Calculated properties

## C14H14N4O4 [P-1, #2], at 1 GPa
MS1 results
calculated smallest direct gap: 2.206 eV

## SnTi4S10 [C2/m, #12], +1.2% biaxial strain in the (001) plane
HSE06+D3 results
calculated smallest direct gap: 1.040 eV
energy relative to the unstrained cell: 1.212 meV/atom
mean in-plane stress, positive in tension: 1.005 GPa

## Sn2GeSi5 [Cmm2, #35]
B3PW91 results
calculated smallest direct gap: 1.126 eV

## CdTl2GeS4 [I-42m, #121]
PBEsol results
calculated smallest direct gap: 0.730 eV

## ZnHgMg2Te4 [Cm, #8]
GW (G0W0@HSE06) results
calculated smallest direct gap: 2.226 eV

## MgCdZnSe3 [P63mc], at 1.5 GPa
GW (G0W0@HSE06) results
calculated smallest direct gap: 2.690 eV
median energy of the optical transitions: 7.229 eV

## MgBaTe2 [P4/mmm, #123]
SCAN results
calculated smallest direct gap: 0.502 eV

## C8H2I4O4 [C2/m, #12]
HSEsol results
calculated smallest direct gap: 3.332 eV